Calculated properties

Within PBE+rVV10L, ordered Sn0.25Si0.75C (P-43m) is found to have a CBM effective mass of 0.57 m_e.
Within SevenNet-0 (machine-learned potential), ordered Mg0.25Zn0.75O (R3m) is found to have a formation energy from the elements of -1.76 eV per atom.
TiSe (Pnma) was studied in r2SCAN, where its formation energy from the elements equals -1.27 eV per atom. In the lab, TiSe (phase not stated) shows a formation enthalpy of -222 kJ/mol (298.15 K, provisional value, uncertainty 42 kJ/mol, phase homogeneity range uncertain, calorimetry).
Within r2SCAN, Sb-site S (S_Sb) in Ga3As2Sb (P3m1) (1 of 4 replaced) (remark: doubtful) is found to have a ΔE_sub of -0.33 eV.